Computed values

Calculations on a-Ta₀.₇Y₀.₃O₂.₂ deposited on SiGe with r2SCAN meta-GGA (remark: a learned potential made the glass; this method failed its lab check) yield a mass density of the insulator of 6.645 g/cc and an optical dielectric constant of the insulator of 3.810.
Calculations on Nb₃Rh on a-ZrO₂ with r2SCAN meta-GGA (remark: a learned potential made the glass; this method failed a lab check: effective work function on HfO₂) yield a Φm,eff of 3.989 eV.
Calculations on a hexagonal Y₅Ge₃(101̄0)/tetragonal Ti₄O₅(100) stack with r²SCAN+rVV10 yield a work of separation (WoS) of 2.40 J m-2, a shortest interatomic distance across the interface of 2.22 Å and a contact potential of 0.28 eV.
With r²SCAN+rVV10, we obtain for a cubic SiC₂N₄(110)/cubic PbTiO₃(110) stack a work of separation (WoS) of 1.31 J m-2, a shortest interatomic distance across the interface of 1.60 Å and an interfacial dipole of 1.26 eV.
With r²SCAN+rVV10, we obtain for a P-Ti₃AlC(100)/rhombohedral Pt₂Te₃(0001) stack a work of separation (WoS) of 1.48 J m-2, a shortest interatomic distance across the interface of 2.72 Å and a contact potential of -0.25 eV.
Calculations on P6/mmm LaGa2(10-11) on P63/mmc BaAgP(10-12) with r²SCAN+rVV10 yield a shortest interatomic distance across the interface of 2.47 Å and an interfacial dipole of 0.97 eV.
With r²SCAN+rVV10, we obtain for a hexagonal Nb₄AlC₃(0001)/tetragonal InGaP₂(112) [zincblende (110)] stack a shortest interatomic distance across the interface of 2.52 Å and an interfacial dipole of 0.13 eV.
Calculations on P3121 Se(10-10) on P-3m1 SrMg2As2(0001) with r²SCAN+rVV10 with HSE06 band edges yield a valence band discontinuity ΔEv (positive if higher in Se) of -0.84 eV and a conduction band discontinuity ΔEc (positive if higher in Se) of -1.12 eV.
Calculations on an orthorhombic SiS₂(100)/trigonal SrMg₂N₂(0001) stack with r²SCAN+rVV10 yield a work of separation (WoS) of 0.20 J m-2, a shortest interatomic distance across the interface of 2.74 Å and an interfacial dipole of 0.04 eV.
Calculations on Rh₂Si in contact with Si(001), with Ga segregation with r2SCAN meta-GGA yield a specific interfacial energy of 0.34 J m-2.
Calculations on Co₃Nb on a-ZrO₂ with r2SCAN meta-GGA (remark: a learned potential made the glass) yield a Φm,vac (separated metal slab) of 4.132 eV and an unrelaxed work of separation of 2.736 J m-2.
With r²SCAN+rVV10, we obtain for a B1 MgO(100)/fcc Cu(111) stack (remark: this method missed its lab check) a total (electronic + ionic) out-of-plane dielectric constant of the film of 9.81.
With r²SCAN+rVV10 with HSE06 band edges, we obtain for a face-centered cubic Al(111)/orthorhombic TlF(100) Schottky contact (remark: this method failed a lab check: a barrier's change between two metals on one substrate) an Ec − EF at the interface of 1.03 eV and an EF − Ev at the interface of 2.46 eV.
Calculations on YIr in contact with α-Ga₂O₃(0001) with r²SCAN with HSE06 band edges (remark: this method failed its lab check) yield an Ec − EF at the interface of 0.35 eV and an EF − Ev at the interface of 4.28 eV.
Calculations on P6/mmm LaGa2(0001) on Pnma GeSe(001) with r²SCAN+rVV10 (remark: this method failed a lab check: work of separation) yield a work of separation (WoS) of 2.12 J m-2.
Calculations on IrSn₂ in contact with O-terminated diamond(001) with r2SCAN meta-GGA yield a specific interfacial energy of -0.89 J m-2.
With r²SCAN+rVV10, we obtain for RuAl(110) on WSi₂(101) (molybdenum disilicide type) (remark: this method failed its lab check) an interfacial cleavage energy of 3.90 J m-2, a W_adh (upper limit 2 × metal surface energy) of 3.90 J m-2 and a contact angle of 64 degrees.
With r²SCAN+rVV10, we obtain for a stack of two GeAsSe monolayers a reversible work of separation per unit interface area of 0.275 J m-2, an interlayer sliding stiffness of 21.8 GPa/nm and an interlayer gap between outermost atomic planes of 2.640 Å.
With HSE06 hybrid DFT, we obtain for H in an interfacial interstitial site of the Si₀.₅Ge₀.₅/Si(111) heterostructure (1.95×10¹⁴/cm²) (remark: the alloy is an ordered stand-in) an interstitial energy in the silicon interior with respect to the main interface site of 0.00 eV, an interstitial site energy at the interface, referenced to the main interface site of 0.00 eV and an E_rel of an interstitial in the Si₀.₅Ge₀.₅ interior vs. the main interface site of 0.01 eV.
Calculations on a cubic NiAl(110)/cubic InSb(110) stack with r²SCAN+rVV10 yield a shortest interatomic distance across the interface of 2.59 Å and an interfacial dipole of 0.65 eV.
Calculations on a cubic ScSe(100)/tetragonal TeO₂(100) stack with r²SCAN+rVV10 (remark: this method failed a lab check: work of separation) yield a work of separation (WoS) of 1.83 J m-2.
With HSE06 hybrid DFT, we obtain for I-42d MgGeAs2(100) on I-42d CdSnP2(100), fit 2 (remark: not checked against measurements) a valence band discontinuity ΔEv (positive if higher in MgGeAs₂) of 0.03 eV and a conduction band discontinuity ΔEc (positive if higher in MgGeAs₂) of 0.36 eV.
Calculations on a hexagonal Cr₂AlC(101̄0)/rutile-type IrO₂(100) stack with r²SCAN+rVV10 yield a work of separation (WoS) of 3.02 J m-2, a shortest interatomic distance across the interface of 1.79 Å and a contact potential of -1.75 eV.
Calculations on an orthorhombic MgGeN₂(010)/polar orthorhombic ZrO₂(210) junction with r²SCAN+rVV10 with HSE06 band edges yield a valence band discontinuity ΔEv (positive if higher in MgGeN₂) of 1.50 eV and a conduction band discontinuity ΔEc (positive if higher in MgGeN₂) of 0.16 eV.
Calculations on a trigonal Ti₆O(101̄1)/SiC(110) (F4̄3m) Schottky contact with r²SCAN+rVV10 with HSE06 band edges (remark: this method failed a lab check: a barrier's change between two metals on one substrate) yield an Ec − EF at the interface of 0.20 eV and an EF − Ev at the interface of 2.03 eV.
With HSE06 with spin–orbit coupling, we obtain for HgMgS (Hg fraction 0.3125)/CdMgS (Cd fraction 0.125), coherently strained to (001)-oriented GaAs a conduction band discontinuity ΔEc (positive if higher in Cd₀.₁₂₅Mg₀.₈₇₅S) of 0.898 eV, a valence band discontinuity ΔEv (positive if higher in Hg₀.₃₁₂₅Mg₀.₆₈₇₅S) of 0.558 eV, a calculated Eg(Hg₀.₃₁₂₅Mg₀.₆₈₇₅S) of 2.594 eV and a calculated Eg(Cd₀.₁₂₅Mg₀.₈₇₅S) of 4.050 eV.
With r²SCAN+rVV10, we obtain for an orthorhombic Na₂PtO₂(001)/cubic PbTe(100) stack a work of separation (WoS) of 0.70 J m-2, a shortest interatomic distance across the interface of 2.78 Å and an interfacial dipole of -1.66 eV.
Calculations on a hexagonal BeO(101̄0)/rhombohedral MnTiO₃(0001) stack with r²SCAN+rVV10 yield a work of separation (WoS) of 1.39 J m-2, a shortest interatomic distance across the interface of 1.85 Å and an interfacial dipole of 1.76 eV.
With r²SCAN+rVV10, we obtain for a hexagonal WC(101̄0)/skutterudite IrAs₃(100) stack (remark: this method failed a lab check: work of separation) a work of separation (WoS) of 2.00 J m-2.
With r²SCAN+rVV10, we obtain for an orthorhombic Ca₂SiO₄(100)/cubic PbS(110) stack a work of separation (WoS) of 0.76 J m-2, a shortest interatomic distance across the interface of 2.35 Å and an interfacial dipole of -2.28 eV.
With HSE06 with spin–orbit coupling, we obtain for In0.25Al0.75As0.75P0.25/AlAs0.6875P0.3125 on GaAs(001) a conduction band discontinuity ΔEc (positive if higher in AlAs₀.₆₈₇₅P₀.₃₁₂₅) of -0.207 eV, a valence band discontinuity ΔEv (positive if higher in In₀.₂₅Al₀.₇₅As₀.₇₅P₀.₂₅) of 0.229 eV, a calculated Eg(In₀.₂₅Al₀.₇₅As₀.₇₅P₀.₂₅) of 1.907 eV and a calculated Eg(AlAs₀.₆₈₇₅P₀.₃₁₂₅) of 1.930 eV.
Calculations on a cubic GaSb(110)/orthorhombic Zn₂SnO₄(010) [spinel (110)] stack with r²SCAN+rVV10 yield a work of separation (WoS) of 1.65 J m-2, a shortest interatomic distance across the interface of 1.86 Å and an interfacial dipole of 0.05 eV.